* bare Cu(100), ordered monolayer of the thiol C8H18S (R-SH → RS* + ½ H2, R = octyl): optB88-vdW on rev-vdW-DF2 geometries (remark: this kind of calculation missed its lab check; without the metal adatoms that real thiolates bind) grafting density giving the lowest per-molecule energy (of 3.94, 4.51 and 5.26) 3.94 molecules/nm²
* clean monoclinic HfO2(-111), ordered monolayer of the sulfonic acid C8H18O3S (R-SO3H → RSO3* + H*, R = octyl, H* on a surface anion): rev-vdW-DF2 (remark: this kind of calculation missed its lab check) optimal packing density in terms of energy per molecule, comparing 2.29 and 4.58 2.29 molecules/nm²